| Formula | System | Theory | Remark | Isotropic component of the aluminum-27 hyperfine interaction [MHz] | ²⁷Al dipolar hyperfine coupling b (A<sub>∥</sub> = a<sub>iso</sub> + 2b) [MHz] |
|---|---|---|---|---|---|
| sapphire (Al<sub>2</sub>O<sub>3</sub>) | V<sub>O</sub>-Cl<sub>O</sub> pair, charge 0, spin 1/2, about C1 symmetry, nucleus: Al with 5 O at 1.86 to 2.05 Å, 2.43 Å from the atom with the most spin | HSE06 | the isotropic part lacks core polarization | 539 | 22.4 |
| w-AlN | N<sub>i</sub>, charge -2, spin 1/2, about Cs symmetry, nucleus: Al with 5 N at 1.90 to 1.99 Å, 1.9 Å from the atom with the most spin, mean of 2 alike | DD-PBE0 on HSE06 geometries | this charge is never the stable one; the isotropic part lacks core polarization | -34.9 | 2.09 |